First-principles data

## monoclinic tantalum oxide Ta2O5 (#12), pressure: 3 GPa
r²SCAN results
lowest photon energy hν with α ≥ 10 μm⁻¹: 3.684 eV
optical reflectance for 589 nm light: 16.20 %
n at 589 nm: 2.347
589 nm extinction coefficient: 0.000
n at 193 nm: 2.025
193 nm extinction coefficient: 1.145
experimental value: Ta2O5 (phase not stated) at ambient pressure: refractive index 2.28 (at 400 nm)